{"compound": "F diffusion in bulk bcc Mo", "method": "RPBE", "remark": "the same calculation in r2SCAN missed its lab check", "energy of the substitutional F above the most stable state of F there [eV]": 0.00, "energy of the interstitial F above the most stable state of F there [eV]": 0.51}
{"compound": "F diffusion in the fcc Al matrix, away from grain boundaries", "method": "RPBE", "remark": "the same calculation in r2SCAN missed its lab check", "energy of the substitutional F above the most stable state of F there [eV]": 0.00, "energy of the pair of substitutional F and a vacancy on Al sites above the most stable state of F there [eV]": 0.05, "energy of the interstitial F above the most stable state of F there [eV]": 0.28}